Computed values

LDA predicts that indium mononitride (InN) (space group F4̄3m) has a Vickers hardness (empirical estimate) of 8.313 GPa, a longitudinal speed of sound in a polycrystal of 5.558 km/s, a transverse speed of sound in a polycrystal of 2.779 km/s and an elastic Debye temperature of 376.3 K. In experiments on InN (P63mc), the Vickers hardness is 11.2 GPa. In experiments on InN (wurtzite, P63mc), the Debye temperature is 660 K (calorimetric, calorimetry).